DFT results

ZrIr$_2$Pd intermetallic [P4/mmm, tetragonal], W$_\text{Zr}$ defect, 1-in-8 replacement; r2SCAN; ΔE$_{sub}$: 2.17 eV
Ti8Nb2C7N [Pm], middle pair; HSE06; D(E) averaged from about 0.4 eV below to about 0.4 eV above E$_F$: 0.282 states/eV per atom
Pt$_3$Cu$_4$ intermetallic [R3m, rhombohedral]; MEAM (force field); polycrystalline shear modulus in the Voigt-Reuss-Hill approximation: 54.67 GPa; E$_{Hill}$: 149.8 GPa; C11: 309.7 GPa; C12: 167.2 GPa; C13: 144.1 GPa; C33: 228.5 GPa
CdCN$_2$ (110) surface [I-42d, tetragonal], 13.8 Å thick film; WC; computed minimum direct band gap: 2.770 eV
potassium tantalum oxide (KTaO$_3$) [Amm2, orthorhombic]; PBEsol (remark: doubtful); directional harmonic mean hole mass ⟨1/m$_h$*⟩⁻¹: 1.450 m0
Hg2Sb2O7 [Fd-3m], neutral Hg vacancy, 44-atom cell, from the pure elements; PET-OMat-S+D3(BJ) (machine-learned potential); ΔE$_f$: 3.46 eV
ZrNiCuAl [F-43m]; PET-OMat-S (machine-learned potential); heat of formation: -0.51 eV per atom
CaSb$_2$O$_4$ [C2/m, monoclinic], 2D sheet, 1-layer-thick film; HISS; electron affinity χ: 1.51 eV
AuAl [Pnma], (100) surface, 6.2 Å film; r2SCAN+SOC; electron work function: 4.43 eV
SbAs$_3$ [Fdd2, orthorhombic]; rev-vdW-DF2 (remark: doubtful: the cell and its end members may not have kept one structure); mixing energy relative to Sb and As in the Imma structure: 8.242 meV atom⁻¹
ordered PtGe$_{0.5}$Si$_{0.5}$ [Pmc2$_1$, orthorhombic], neutral V$_\text{Pt}$ defect (site 3 of 4), 32-atom simulation cell; rMS-RPBEl; D(E) averaged from about 0.4 eV below to about 0.4 eV above E$_F$: 0.268 states/eV per atom
Pt$_2$Au intermetallic [I4/mmm, tetragonal], (110) surface plane, 7.9 Å thick film; PBEsol; electron work function: 5.65 eV
MgZn2Te3 [I-4m2]; evGW0@r2SCAN; computed largest spacing between adjacent energy levels near the Fermi level: 2.812 eV; computed gap between the highest occupied and lowest unoccupied levels: 2.812 eV
Fe$_2$Ni$_9$Cu intermetallic [P4/mmm, tetragonal], neutral H$_\text{i}$ defect, 48-atom cell, μ$_i$ = μ$_i$(pure element); BEEF-vdW (remark: doubtful: it includes the strain energy of another functional's geometry); ΔE$_f$: 0.37 eV
B2 NiAl [Pm-3m, cubic]; PBEsol; D(E) averaged from about 0.4 eV below to about 0.4 eV above E$_F$: 0.443 states/eV per atom
Hf2RuSi2 [P4/mbm], (100) surface, 12.5 Å film; PBEsol; specific surface energy: 2.52 J/m²
VPO$_5$ [P4/nmm, tetragonal], 2D sheet, 1-layer-thick film; TASK; directional harmonic mean hole mass ⟨1/m$_h$*⟩⁻¹: 1.625 m0
AgCu$_4$Al$_2$ intermetallic [I4/mmm, tetragonal], (100) surface plane, 4.5 Å thick film; vdW-DF2 (remark: doubtful: it includes the strain energy of another functional's geometry); specific surface energy: 1.16 J/m²
platinum aluminum germanide (PtAl$_4$Ge) [P4/mmm, tetragonal], (101) surface plane, 3.4 Å thick film; r2SCAN+SOC; electron work function: 4.12 eV
Mo$_3$Co$_3$Al$_2$ intermetallic [R32, rhombohedral], (10-10) surface plane, 10.0 Å thick film; PBEsol; D(E) averaged from about 0.2 eV below to about 0.2 eV above E$_F$: 0.959 states/eV per atom
VBiO3 [Pnma]; r2SCAN+rVV10; mean atomic volume: 11.8 A^3/atom
SrZnSbF [P4/nmm], neutral O interstitial, 32-atom cell, from the pure elements; r2SCAN; ΔE$_f$: -1.98 eV
SrZn$_2$GeSi [I4mm, tetragonal]; PBEsol; D(E) averaged from about 0.2 eV below to about 0.2 eV above E$_F$: 0.208 states/eV per atom
Ni$_3$Zn$_4$ intermetallic [P6$_3$/m, hexagonal], Au$_\text{Zn}$ defect (next to 9 Ni and 3 Zn), 1-in-16 replacement; PBEsol; ΔE$_{sub}$: 0.52 eV
hafnium selenide (Hf$_2$Se$_3$) [P2$_1$/m, monoclinic], neutral V$_\text{Se}$ defect (5-fold site), 30-site supercell, μ_Se at the Se-rich limit; PBEsol (remark: doubtful: it relaxed to a cell whose proportions differ from the given one's by over 8%); ΔE$_f$: 4.13 eV
Ba$_2$Sr$_3$InGa$_5$ intermetallic [P-6m2, hexagonal], neutral V$_\text{Ba}$ defect, 33-atom cell, μ$_i$ = μ$_i$(pure element); HSE06 (remark: doubtful: it includes the strain energy of another functional's geometry); ΔE$_f$: 1.33 eV
indium silver gold arsenide (In$_2$AgAuAs$_4$) [P-1, triclinic]; PET-MAD-S 1.6 (machine-learned potential) (remark: doubtful: it relaxed to a cell whose proportions differ from the given one's by over 8%); mean atomic volume: 22.8 A^3/atom
potassium sodium manganese chloride (K$_2$NaMnCl$_6$) [I4/m, tetragonal], neutral Cl$_\text{i}$ defect, 30-atom simulation cell; r2SCAN+rVV10 (remark: doubtful: the run may have ended in a false, metastable or unconverged electronic or spin state); total spin magnetic moment of the cell: 13 Bohr magnetons
ordered Mg$_2$Si$_{0.25}$Ge$_{0.75}$ [Pm-3m, cubic], neutral Ge$_\text{i}$ defect, 24-atom simulation cell; HSE06; computed gap between the highest occupied and lowest unoccupied levels: 0.000 eV
WSi4C5 [R3m], neutral Si vacancy (site 2 of 4), 40-atom cell; PBEsol; D(E) averaged from about 0.4 eV below to about 0.4 eV above E$_F$: 0.246 states/eV per atom
MnAu14Ge [Amm2]; PBEsol; D(E) averaged from about 0.4 eV below to about 0.4 eV above E$_F$: 0.378 states/eV per atom; spin polarization near E$_F$: -11.28 %; maximum spin magnetic moment on a single atom: 4.027 Bohr magnetons
Ti4N5 [I4/m]; PET-OMAD-S (machine-learned potential); mean atomic volume: 9.9 A^3/atom